## 4H-SiC [P6_3mc, hexagonal], Re on the Si site, hexagonal Si position in the 4H lattice, charge q = +1, 2 unpaired e⁻
GGA-PBEsol results
remark: from a small supercell, whose images affect the defect strongly
Re-C bond length (4 nearest C atoms): 1.98 Å
harmonic rhenium–carbon stretch constant for the 4 closest carbon atoms: 15.6 eV/Å²